DFT results

With MACE-MPA-0 (machine-learned potential), we obtain for Mn3IrRhSe8 (manganese iridium rhodium selenide) [Cm, No. 8] (1 GPa) (remark: not the ground state) a V/N of 21.8 Å³ per atom.